Calculations on TlAsO3 in R-3 with r2SCAN+rVV10 yield a shear modulus of 32 GPa and a Young's modulus of 77 GPa. Calculations on Cd2TeO5 in P2_1/c with HSE yield a theoretical least direct gap of 2.28 eV. Calculations on the barium gadolinium oxide BaGdO2 in R-3m with BEEF-vdW (remark: the magnetic order is undecided) yield a net moment of 0.00 μB/atom. With r2SCAN+rVV10, we obtain for Sc2PCl2 in P-3m1 a density of 3.01 g/cm³, an energy above competing phases of -53 meV/atom, a cohesive energy of 5.08 eV/atom and a states at Fermi level of 0.28 per eV per atom.